dielectric-dependent r2SCAN hybrid on r2SCAN geometries run on SiC (silicon carbide) (P63mc, No. 186), Cl substituting for C at the Si-core vacancy-type Frank partial dislocation, 4H polytype, b = 1/4[0001], line direction ⟨11-20⟩, fault plane (0001), lowest-energy core found, one defect every 12.3 Å along the line (remark: the same calculation in r2SCAN missed its lab check in Si; an electronic state is unsure) finished: Eb to the dislocation (Eb > 0 attractive), EF at midgap, q_core = +1, q_bulk = +3 = 2.99 eV